Task: estimate the rev-vdW-DF2 result for the reaction Mo(PF3)6* → Mo(PF3)5* + PF3* on Mo(110) precovered with 4.6 N per nm² (1.75 nm² cell) (remark: this method missed its lab check on clean surfaces' barriers; the layer rearranges into a higher form than its reference, and a lower one may exist; the search may have missed a lower arrangement of the layer; only an estimate, as no saddle converged; the clean surface's cell may differ in width; the clean surface's value is doubtful).
Answer: transition-state destabilisation relative to the clean surface, both energies referenced to the gas (positive = less stable) 0.97 eV

Q: What does optB88-vdW//rev-vdW-DF2 give for the surface reaction HCOOH* → CHOH* + O* on the (0001) face of ruthenium at an initial methylcyclopentadienyl (MeCp) coverage of 1.9 nm⁻² (1.59 nm² surface supercell) (remark: the same calculation in rev-vdW-DF2 missed its lab check on clean surfaces' barriers; the clean surface's cell may differ in width)?
A: The transition-state destabilisation relative to the clean surface, both energies referenced to the gas (positive = less stable) is 0.12 eV.